DFT results

bare Cu(111) slab, bis(ethylcyclopentadienyl)manganese adsorbed, supercell area of 0.88 nm² by r2SCAN+rVV10 (remark: crowded by its periodic images; includes a change of spin, on which the methods differ by about 1 eV) -> Δμ_z of the cell on adsorption, with z along the outward normal and positive meaning positive end outward 0.82 e Å, ΔΦ -1.69 eV, ZPE correction to E_ads 0.06 eV, ΔS_ads^harm at 250 °C, 1 bar -247 J/(mol K)
distorted cubic TaN(100), bare, reaction Hf(NEtMe)4 → C12H31HfN4* + H* (by C-H scission, on the surface's metal atoms; Hf(NEtMe)4 = tetrakis(ethylmethylamido)hafnium), cell footprint 1.54 nm², gas pressure set to 10 Pa by transition-state theory on rev-vdW-DF2//r2SCAN+rVV10 (remark: this method missed its lab check on sticking probabilities; a structure isn't fully relaxed; its electronic state is in doubt; the ideal slab's distortion is peculiar to this cell; with estimated vibrations) -> log10 of the net rate per site in s⁻¹ at 150 °C, ignoring competing reactions 1.6, log10 of the net rate per site in s⁻¹ at 250 °C, ignoring competing reactions 3.6, log10 of the net rate per site in s⁻¹ at 350 °C, ignoring competing reactions 4.0, log10 of the net rate per site in s⁻¹ at 450 °C, ignoring competing reactions 4.0
bare W(110) slab, H2O adsorbed on a full inhibitor layer of trimethoxy(phenyl)silane (bound by SiPh(OMe)3 → SiC9H13O3* + ½ H2; 1.3 per nm²), supercell area of 1.48 nm² by rev-vdW-DF2//r2SCAN+rVV10 (remark: r2SCAN+rVV10 missed its lab check on layers' densities and losses; includes a rearrangement of the surface; some of the layer's molecules broke further as it was packed) -> molecular E_ads, negative for exothermic adsorption -0.79 eV
amorphous Al2O3 with 7.2×10¹⁴ OH/cm², reaction O-H* + InMe3 → O-InMe2* + CH4 (InMe3 = trimethylindium) at a full inhibitor layer of (dimethylamino)trimethylsilane (bound by SiMe3(NMe2) + H* → SiC3H9* + C2H7N; 2.7 per nm²), less one molecule per cell,, supercell area of 1.11 nm² by optB88-vdW//r2SCAN+rVV10 (remark: not checked against measurements; one patch of a glass that a learned potential made; the slab has a lower form) -> transition-state level, with the zero of energy at the separated reactants -0.52 eV, transition-state energy relative to the adsorbed state 0.84 eV, ΔE_TS = E_TS(with inhibitor) − E_TS(without inhibitor), best site on each surface 0.35 eV, ΔE_rxn (separated reactants → adsorbed products) -2.50 eV, reaction energy from the separated reactants to the separated products -2.11 eV
amorphous HfO2 with 6.7 F per nm², tetrakis(ethylmethylamido)hafnium adsorbed, 1.19 nm² cell by r2SCAN+rVV10 (remark: crowded by its periodic images; one patch of a glass that a learned potential made; the slab has a lower form) -> Δμ_z of the cell on adsorption, with z along the outward normal and positive meaning positive end outward 0.84 e Å, ZPE correction to E_ads 0.19 eV, ΔS_ads^harm at 250 °C, 1 bar -298 J/(mol K)
OH-covered wurtzite CoO(0001) (5.7 bridging OH/nm²) as a model for the native oxide on Co, MoO2Cl2 adsorbed on a full inhibitor layer of aniline (bound by aniline + OH* → C6H6N* + H2O; 3.6 per nm²), supercell area of 1.40 nm² by transition-state theory on r2SCAN+rVV10 (remark: not checked against measurements; with estimated vibrations) -> Arrhenius activation energy for molecular desorption (400 °C) 1.92 eV, lg(A/s⁻¹) for desorption of the undissociated molecule, T = 400 °C 17.9, log10 of the rate constant for non-dissociative desorption in s⁻¹ at 250 °C -0.6, log10 of the rate constant for non-dissociative desorption in s⁻¹ at 400 °C 3.5, log10 of the rate constant for non-dissociative desorption in s⁻¹ at 550 °C 6.1
Ru(0001) surface covered by disordered RuO2 with 3.8 OH/nm² (Ru native-oxide model), reaction O-H* + Ru(EtCp)2 → O-Ru(EtCp)* + EtCpH (Ru(EtCp)2 = bis(ethylcyclopentadienyl)ruthenium) at a full inhibitor layer of acetylacetone (enol) (bound by Hacac + OH* → C5H7O2* + H2O; 2.5 per nm²), less one molecule per cell,, cell footprint 1.57 nm², gas pressure set to 10 Pa by transition-state theory on r2SCAN+rVV10 (remark: not checked against measurements; from a constrained structure, not a true saddle; its electronic state is in doubt; one patch of a glass that a learned potential made; with estimated vibrations) -> log10 of the net rate per site in s⁻¹ at 150 °C, ignoring competing reactions -15.1, log10 of the net rate per site in s⁻¹ at 250 °C, ignoring competing reactions -12.3, log10 of the net rate per site in s⁻¹ at 350 °C, ignoring competing reactions -10.6
bare Mo(110) slab, reaction CoCp2 → C10H9Co* + H* (by C-H scission; CoCp2 = bis(cyclopentadienyl)cobalt), supercell area of 1.12 nm² by optB88-vdW//r2SCAN+rVV10 (remark: r2SCAN+rVV10 missed its lab check on barriers; crowded by its periodic images) -> transition-state level, with the zero of energy at the separated reactants -3.48 eV
bare TiN(100), reaction LaCp3 → La(C5H5)2* + C5H5* (LaCp3 = tris(cyclopentadienyl)lanthanum) at a full inhibitor layer of butanethiol (bound by BuSH → C4H9S* + ½ H2; 5.6 per nm²), 1.78 nm² cell, gas at 10 Pa by transition-state theory on rev-vdW-DF2//r2SCAN+rVV10 (remark: not checked against measurements; a surface atom is drawn up, over an unknown barrier; from a constrained structure, not a true saddle; its electronic state is in doubt; the final products' energy is unknown; the inhibitors move aside, over an unknown barrier; the reference layer relaxed to a lower form; the top may be a constrained point on the way into the layer; with estimated vibrations) -> log10 of the net rate per site in s⁻¹ at 150 °C, ignoring competing reactions -101.2, log10 of the net rate per site in s⁻¹ at 250 °C, ignoring competing reactions -82.1, log10 of the net rate per site in s⁻¹ at 350 °C, ignoring competing reactions -69.0
bare Ru(0001), reaction RuO4 → RuO3* + O* at a full inhibitor layer of diethyl sulfide (bound by Et2S → C2H5S* + C2H5*; 2.5 per nm²), less one molecule per cell,, 1.57 nm² cell by r2SCAN+rVV10 (remark: not checked against measurements; the inhibitors move aside, over an unknown barrier) -> ΔE_rxn (separated reactants → adsorbed products) -4.94 eV
clean (110) surface of NiAl, methoxo(methyl)bis(methylcyclopentadienyl)hafnium adsorbed, cell footprint 0.92 nm², gas pressure set to 10 Pa by transition-state theory on r2SCAN+rVV10 (remark: not checked against measurements) -> log₁₀ of the equilibrium fractional surface coverage of the undissociated molecule at 250 °C, reactions excluded -5.4
(0001) facet of hexagonal La2O3 bearing 10.0 hydroxyl (OH) groups per square nanometer, reaction Ru(dmbd)(CO)3 → RuC9H10O3* (in which the surface's O-H bond parts; Ru(dmbd)(CO)3 = tricarbonyl(2,3-dimethylbutadiene)ruthenium), supercell area of 1.20 nm² by r2SCAN+rVV10 (remark: this method missed its lab check on barriers; the slab has a lower form; the surface has many forms, and lower ones may exist) -> transition-state energy relative to the adsorbed state 0.56 eV, transition-state level, with the zero of energy at the separated reactants -0.28 eV